formula & symmetry & system & functional & remark & highest zone-center phonon [cm⁻¹] \\
\hline
ScZrY2P2 & #71 & - & r2SCAN & without LO-TO splitting & 264 \\
Ag2BeGeTe3Se & #1 & - & PET-OMAD-S (machine-learned potential) & without LO-TO splitting & 464 \\
AlIn2BAs4 & #38 & - & r2SCAN & without LO-TO splitting & 521 \\
CdHgSeTe & P-6m2 & - & optB88-vdW & without LO-TO splitting & 146 \\
TaGaO4 & #109 & - & PET-OMAD-S (machine-learned potential) & without LO-TO splitting & 839 \\
YFI2 & #194 & biaxial ε_∥ = -3%, (11-20) plane & rVV10 & without LO-TO splitting & 310 \\
ZnSnAs2 & R3m & - & LDA & without LO-TO splitting & 253 \\
SiSn & #8 & - & r2SCAN & without LO-TO splitting & 458 \\